With r²SCAN+U+rVV10, we obtain for Co₂P₃O₁₀ [P1̄, no. 2] a density of 3.33 g cm⁻³ and an energy relative to the most stable decomposition products of 64 meV per atom.